Computed values

Calculations on (3-aminopropyl)triethoxysilane adsorbed on amorphous SiO2 with 2.1 OSiMe3 and 2.1 OH per nm² (intact molecule, surface coverage 0.69 nm^-2) with rev-vdW-DF2//r2SCAN+rVV10 (remark: not checked against measurements; distant slab atoms move, so it may depend on the cell's size; one small patch, and a learned potential made the glass; the surface is metastable, as it has a lower form) yield an adsorption energy (negative if bound) of -1.16 eV.